First-principles data

According to PBE0-D3(BJ), the gas-phase reaction Nb(NMe2)5 + NH3 → Nb(NH2)(NMe2)4 + HNMe2 (remark: not checked against measurements; the barrier from the reactants' complex may be much higher) has an activation enthalpy at 298 K (one step, from separated reactants) of 24.0 kJ/mol and an activation entropy at 298 K and 1 bar (one step, from separated reactants) of -167 J/(mol K).

According to r²SCAN-D4//PBE0-D3(BJ), the gas-phase reaction SnMe3(NMe2) → SnHMe3 + MeN=CH2 (remark: not checked against measurements) has an activation enthalpy at 298 K (one step) of 232.5 kJ/mol.

According to PBE0-D3(BJ)//ωB97X-D3(BJ), the gas-phase abstraction Ru(EtCp)2 + OH → Ru(cyclo[C(CHCH3)CHCHCHCH])(EtCp) + H2O (remark: the same calculation in ωB97M-V missed its lab check on activation energies) has an activation enthalpy at 298 K (from separated reactants, doublet path) of -31.0 kJ/mol.

According to PBE0-D3(BJ)//ωB97X-D3(BJ), the gas-phase reaction Hf(CH3O)3Cp + cyclo[NHSiH2NHSiH2] → Hf(cyclo[NSiH2NHSiH2])(CH3O)2Cp + CH3OH (second reactant: a molecular model of a silazane ring of two Si; surface modeled: silicon nitride) (remark: not checked against measurements; the saddle lies below the separated products; a structure keeps a stray imaginary mode) has an activation enthalpy at 298 K (from separated reactants, singlet path) of 30.3 kJ/mol.

At the PW6B95-D3(BJ)//ωB97X-D3(BJ) level, the gas-phase abstraction Rh(EtCp)(chd) + H → Rh(cyclo[C(CHCH3)CHCHCHCH])(chd) + H2 (chd: 1,3-cyclohexadiene) (remark: the same calculation in ωB97M-V missed its lab check on activation energies) shows an activation enthalpy at 298 K (from separated reactants, doublet path) of 6.4 kJ/mol.

According to ωB97M(2)//PBE0-D3(BJ), the gas-phase reaction Si(OMe)3(OEt) → Si(OH)(OMe)3 + C2H4 (remark: not checked against measurements) has an activation enthalpy at 298 K (one step) of 261.5 kJ/mol.

At the CCSD(T)//ωB97M-V level, the gas-phase reaction La(NEtMe)3 + H2O → La(NEtMe)2(OH) + HNEtMe (remark: not checked against measurements; the saddle lies below the separated products; the reactants first form a complex; the barrier from the reactants' complex may be much higher) shows an activation enthalpy at 298 K (one step, from separated reactants) of -79.4 kJ/mol.

At the ωB97M-V//ωB97X-D3(BJ) level, the InCl2 + CH3Cl abstraction channel of the gas-phase InCl3 + CH3 reaction (remark: this method missed its lab check on activation energies) shows an activation enthalpy at 298 K (from separated reactants, doublet path) of 60.0 kJ/mol.

At the ωB97M-V//PBE0-D3(BJ) level, the gas-phase reaction SiH3Me → SiH2 + CH4 (remark: this method missed its lab check) shows an activation enthalpy at 298 K (one step) of 301.2 kJ/mol, a Gibbs energy of activation at 298 K and 1 bar (one step) of 296 kJ/mol, a Gibbs energy of activation at 500 K and 1 bar (one step) of 294 kJ/mol and a Gibbs energy of activation at 700 K and 1 bar (one step) of 291 kJ/mol.

According to ωB97M-V//ωB97X-D3(BJ), the gas-phase reaction MoOCl4 + cyclo[OSiH2OSiH2] → MoO(OSiH2OSiH2Cl)Cl3 (second reactant: a molecular model of a siloxane ring of two Si; surface modeled: silica) (remark: not checked against measurements) has an activation enthalpy at 298 K (from separated reactants, singlet path) of -28.8 kJ/mol.

At the r²SCAN-D4//ωB97X-D3(BJ) level, the gas-phase oxidative addition RhCl(CO) + CH3CH2I → Rh(C2H5)ClI(CO) (remark: the same calculation in ωB97M-V missed its lab check on activation energies; backside and radical paths weren't searched) shows an activation enthalpy at 298 K (from separated reactants, singlet path) of -71.6 kJ/mol.

At the PW6B95-D3(BJ)//ωB97X-D3(BJ) level, the gas-phase abstraction pathway from ScBr3 + H to ScBr2 + HBr (remark: the same calculation in ωB97M-V missed its lab check on activation energies; the saddle lies below the separated products) shows an activation enthalpy at 298 K (from separated reactants, doublet path) of 6.0 kJ/mol.

According to ωB97M(2)//PBE0-D3(BJ), the gas-phase reaction InMe2Cl + H2O → InMeCl(OH) + CH4 (remark: not checked against measurements; the barrier from the reactants' complex may be much higher) has an activation enthalpy at 298 K (one step, from separated reactants) of 59.7 kJ/mol.

At the PW6B95-D3(BJ)//ωB97X-D3(BJ) level, the gas-phase abstraction pathway from MoO2Cl2 + H to MoO2Cl + HCl (remark: the same calculation in ωB97M-V missed its lab check on activation energies; a lower saddle may exist) shows an activation enthalpy at 298 K (from separated reactants, doublet path) of 4.5 kJ/mol.

At the ωB97M(2)//PBE0-D3(BJ) level, the gas-phase reaction Al(tBu)3 + HF → Al(tBu)2F + isobutane (remark: not checked against measurements; the reactants first form a complex; the barrier from the reactants' complex may be much higher) shows an activation enthalpy at 298 K (one step, from separated reactants) of -25.1 kJ/mol.

According to PW6B95-D3(BJ)//ωB97X-D3(BJ), gas-phase protolytic ligand exchange between WF6 and HN(CH3)2 forming W(N(CH3)2)F5 and HF (remark: the same calculation in ωB97M-V missed its lab check on activation energies) has an activation enthalpy at 298 K (from separated reactants, singlet path) of 82.2 kJ/mol.

According to r²SCAN-D4//PBE0-D3(BJ), the gas-phase reaction Ge(OtBu)4 → Ge(OH)(OtBu)3 + Me2C=CH2 (remark: not checked against measurements) has an activation enthalpy at 298 K (one step) of 204.8 kJ/mol.

At the PW6B95-D3(BJ)//ωB97X-D3(BJ) level, the gas-phase conversion of Co(CH2CHCH2)(CO)3 to CoCl(CO)3 via protonolysis by HCl with release of CH3CHCH2 (remark: the same calculation in ωB97M-V missed its lab check on activation energies) shows an activation enthalpy at 298 K (from separated reactants, triplet path) of 68.2 kJ/mol.

At the ωB97M(2)//PBE0-D3(BJ) level, the gas-phase reaction AsH2(vinyl) → AsH3 + C2H2 (remark: not checked against measurements) shows an activation enthalpy at 298 K (one step) of 366.0 kJ/mol.

At the ωB97M(2)//PBE0-D3(BJ) level, the gas-phase reaction Te(OEt)2 → Te(OH)(OEt) + C2H4 (remark: not checked against measurements) shows an activation enthalpy at 298 K (one step) of 246.9 kJ/mol.

At the ωB97M(2)//PBE0-D3(BJ) level, the gas-phase reaction Zr(NMe2)3(OEt) → Zr(NMe2)3(OH) + C2H4 (remark: not checked against measurements) shows an activation enthalpy at 298 K (one step) of 277.1 kJ/mol.

According to PBE0-D3(BJ)//ωB97X-D3(BJ), the gas-phase reaction MoH2Cp2 + SiH3NHSiH3 → MoH(N(SiH3)2)Cp2 + H2 (second reactant: a molecular model of an imide bridge; surface modeled: silicon nitride) (remark: not checked against measurements) has an activation enthalpy at 298 K (from separated reactants, singlet path) of 221.1 kJ/mol.

At the PBE0-D3(BJ)//ωB97X-D3(BJ) level, the ligand redistribution Al(C2H5)3(g) + Si2H6(g) → AlH(C2H5)2(g) + CH3CH2SiH2SiH3(g) (remark: not checked against measurements) shows an activation enthalpy at 298 K (from separated reactants, singlet path) of 63.4 kJ/mol.

According to ωB97M-V//ωB97X-D3(BJ), the ligand redistribution VOCl3(g) + Si2H6(g) → VH(O)Cl2(g) + SiH3SiH2Cl(g) (remark: not checked against measurements) has an activation enthalpy at 298 K (from separated reactants, singlet path) of 95.2 kJ/mol.